At the r2SCAN+rVV10 level, a polar o-phase (Pca21) Hf0.5Zr0.5O2 (001) film with 4 layers of metal ions and vacuum on both sides (polarization along the c axis, alternating Hf/Zr layers, coverage of 2 H2O per 26 Å² on each surface) (remark: not checked against measurements; it may have no barrier to the lower form; only metastable) shows a change from the bulk in the spacing between cation layers 1 and 2 (counted from the polarization's positive face) of 2.3 %, a change from the bulk in the spacing between cation layers 2 and 3 (counted from the polarization's positive face) of 0.3 % and a change from the bulk in the spacing between cation layers 3 and 4 (counted from the polarization's positive face) of 6.4 %.
At the HSE06 level, the Lu_Hf-W_Hf associate in monoclinic hafnia (charge -1, spin 1, about C1 symmetry, nucleus: Hf with 7 O at 2.00 to 2.28 Å, 3.39 Å from the atom with the most spin) (remark: hardly checked against measurements for such a metal; the isotropic part lacks core polarization) shows a principal ¹⁷⁷Hf hyperfine value (smallest in size) of 3.52 MHz, a principal ¹⁷⁷Hf hyperfine value (middle in size) of 3.99 MHz and a principal ¹⁷⁷Hf hyperfine value (largest in size) of 4.94 MHz.